r²SCAN run on Na2PtAs (Cmcm) finished: formation enthalpy = -0.57 eV atom⁻¹
r²SCAN run on hexagonal Mo₂Cu₂NaCl₉ (P6̄, no. 174) finished: formation enthalpy = -1.14 eV atom⁻¹
r²SCAN run on orthorhombic Sn₂NiAc (Cmcm, no. 63) finished: compression modulus = 78 GPa
r2SCAN+rVV10 run on tetragonal PtLu₂SrO₅ (P42₁2, no. 90) finished: net magnetic moment μ = 0.00 Bohr magnetons per atom